Computed values

Crystal	Case	Functional	Remark	Result
breaking of the Si-O bond in a cluster model of SiO₂, Si(OH)₂F-OSiH₃, on reaction with HF in the aqueous phase	2 extra explicit H2O, [etchant] = 1 M, associative pathway	DLPNO-CCSD(T)/CBS//B3LYP-D4 plus ωB97M-V/SMD solvation	this method missed its lab check	activation free energy at 25 °C (largest rise from the reactants or any earlier minimum) 58.1 kJ mol⁻¹; log10 of the per-bond transition state theory rate in s⁻¹ at 25 °C in 1 M etchant 2.6
the aqueous cleavage of the Zr-O bond of Zr(OSiH3)2(OH)-OSiH3 (a cluster model of a silicate of Zr) by HF with H3O⁺	3 further explicit waters, etchant at 1 mol/L, its parts already together, a second alternative to the lowest path found, a path on which the metal first binds the new group	ωB97M-V/SMD//B3LYP-D4	this method missed its lab check; the vibrations don't confirm a saddle; the metal has fewer neighbors than in many solids, so may react far more easily than its film; the metal may hold too few waters; ωB97M-V's barriers on metals are below measured ones; forms with a further bridge, which can be much lower, were left out	activation free energy at 25 °C (largest rise from the reactants or any earlier minimum) 47.0 kJ mol⁻¹